First-principles data

Crystal; Symmetry; Case; Theory; Remark; Result
O(2×2)/Ru(0001) surface with hcp-site O at 1/4 ML coverage; -; C atom (bonded to 3 H and F) of intact adsorbed CH3F, coverage 0.99 per nm²; r2SCAN on r2SCAN+rVV10 geometries; -; "Bader atomic charge q(C) in the electronic ground state 0.44 e; Bader charge of C with the core hole (hole charge included) -0.62 e; adsorbate's uptake of Bader electrons in response to core ionisation (overstates the charge transfer) 0.48"
iridium dioxide; P4₂/mnm; vacancy-mediated migration of silicon, on Ir's site, paired with a vacancy of Ir, rich limits set by the pure elements or spontaneous vacancies, ignoring other compounds; optB86b-vdW on r2SCAN geometries; "the same calculation in r2SCAN missed its lab check; diffusion in real samples may be far faster"; "diffusion activation energy at the equilibrium vacancy concentration under Ir-rich conditions 7.08 eV; diffusion activation energy at the equilibrium vacancy concentration under O-rich conditions 4.25 eV"
gaseous Ru(CO)3(PMe3); -; name: tricarbonyl(trimethylphosphine)ruthenium; binary-encounter-Bethe (BEB) theory on G0W0 levels//ωB97X-D3(BJ); not checked against measurements; "total electron ionization (EI) cross-section maximum 29.5 Å²; energy of the electron-impact ionisation cross-section maximum 77 eV"
the reaction IrCp(CO)* → Ir(Cp)* + CO* on Ir(211); -; -; harmonic transition-state theory on rev-vdW-DF2; "this method missed its lab check on barriers; an adsorbate's ring lies on the surface, and has nearly left its metal"; "log10 of the rate constant of the forward reaction in s⁻¹ at 200 °C 7.0; log10 of the rate constant of the forward reaction in s⁻¹ at 300 °C 8.1; log10 of the rate constant of the forward reaction in s⁻¹ at 400 °C 8.8"
Zn on Al's site near the interface of amorphous Al2O3 on amorphous InGa3Zn2O8; -; 0.7 Å into the amorphous Al2O3 from interface 1, at a site bonded to 6 O; DFT-HSE06; "one site in one model; the glass itself may hold the carrier; involves a charge at which the stack's own anions bond to each other; not converged with the cell's size; this method missed its lab check; includes rebonding"; offset ΔQ of the potential energy minima in the configuration coordinate diagram, +1/0 5.6 amu^½ Å
short-circuited W(110)/Pca2_1-Hf₀.₅Zr₀.₅O₂(001)/W(110) heterostructure; -; 8 cation planes thick, ordered alloy, bcc W strained to fit the film, abrupt single-domain model, polarization counted from cubic fluorite, with 1/2 O removed and 1/2 F added for each outermost cation at its top interface, polarized away from the top interface; TASK on r2SCAN+rVV10 geometries; not checked against measurements; out-of-plane electric field E_film (negative if opposed to the polarization P) 4.2 MV/cm
ligand-release step Mo((CH₃)₃CN)2(N(CH₃)₂)2_ads → Mo((CH₃)₃CN)2(N(CH₃)₂)_ads + N(CH₃)₂_ads on O-precovered Mo(321) (7.8 O per nm²); -; 1.67 nm² cell; r2SCAN+rVV10//rev-vdW-DF2; "the same calculation in rev-vdW-DF2 missed its lab check on clean surfaces' barriers; the layer rearranges into a higher form than its reference, and a lower one may exist"; "E_TS relative to the gas-phase reactant -2.67 eV; change in transition-state energy from the clean surface, with both energies relative to the gas 2.52 eV"
one Ag adatom on pseudomorphic 2 ML Ag/Pt(111); -; -; DFT-PBEsol; the added element's arrangement is assumed; "shortest adatom–Ag bond length at the global-minimum site 2.70 Å; h_ad at the global-minimum site (zero at the clean surface's outermost atom) 2.13 Å; atoms-in-molecules (AIM) charge at the lowest-energy site 0.05 e; size of the adatom's Hirshfeld spin moment at its lowest-energy binding site 0.00 μB; energy in the hcp hollow less that in the fcc hollow 0.005 eV"
Ti2CN; I41/amd; interstitial Zn, an ordered alloy; optB86b-vdW on r2SCAN geometries; not checked against measurements; heat of solution of Zn from bulk zinc 7.97 eV
initially clean In₀.₅Ga₀.₅As(110) after adsorption of 1.4 Cl atoms per nm²; -; 1.46 nm² cell; rev-vdW-DF2//r2SCAN+rVV10; "a rebuilt layer, which a real surface needn't reach; r2SCAN+rVV10 missed its lab check on level shifts; the alloy is an ordered stand-in"; vacuum level shift relative to the unmodified surface, referenced to the electrostatic potential deep in the slab 0.28 eV
gas-phase dissociative electron attachment e⁻ + VCl3(OSiMe3) → VCl3 + OSiMe3⁻; -; -; ωB97M-V//ωB97X-D3(BJ); not checked against measurements; thermochemical threshold E_th(0 K) 0.96 eV
initially bare Si(100), with buckled dimers (p(2×2)), after adding 13.5 F per nm²; -; one impact of a neutral 50 eV Ar atom, incident along the normal, aimed at a point 0.1 Å from the middle of the widest gap between the top atoms, on a line that passes 1.44 Å from F 0.5 Å below the top and 0.89 Å from Si 3.5 Å below the top, slab at 0 K, at the moment of the greatest force on the projectile; PBEsol on r2SCAN geometries; "not checked against measurements; one trajectory, not a mean"; relative potential energy (reference: substrate at rest, projectile far from the surface) 22.81 eV
polar Pca2₁ ZrO₂ with cation-site fractions of 9.38% La and 9.38% V; -; stress-free, one quasi-random Zr26La3V3O64 cell, uniform polarization reversal with oxygen crossing the cation planes, through Pbcm; r2SCAN+rVV10; the polar phase is strongly distorted; "mean anion shift relative to the cation sublattice 0.893 Å; average dynamical charge per anion along the switching path -2.05 e"
alpha-gallium(III) nitride; -; iron at the gallium position next to oxygen at the nitrogen position (Fe(Ga)–O(N)), charge 0, spin 2, about Cs symmetry; DFT-HSE06; -; "combined contribution of all iron atoms to the net spin magnetisation 3.65 electrons; combined contribution of all gallium atoms to the net spin magnetisation 0.06 electrons; combined contribution of all nitrogen atoms to the net spin magnetisation 0.24 electrons; combined contribution of all oxygen atoms to the net spin magnetisation 0.04 electrons"
amorphous mixed oxide of indium, gallium and zinc in the atomic proportions 3:2:1; -; "Ga atom (bonded to 4 O; 3.79 Å from the defect) at interstitial H (charge -1; as a hydroxyl; nearest metals Ga at 2.4 Å, In at 2.8 Å, In at 3.0 Å, In at 3.2 Å and Ga at 3.2 Å)"; DFT-r2SCAN; "such values missed their lab check; a learned potential made the glass; it may ionize in a larger cell; metals trap two of the electrons, and in HSE06 such forms are almost never as stable as charge +1; includes a lasting rearrangement of the glass"; "⁷¹Ga quadrupolar coupling constant C_Q 17.9 MHz; asymmetry parameter η of the electric field gradient tensor 0.09"
Y interstitial in a-In₂O₃; -; charge +3, mean over cells; DD-PBE0 on r2SCAN geometries; "not checked against measurements; a learned potential made the glass"; diffusion barrier for 10 Å of travel starting at the global-minimum site 3.73 eV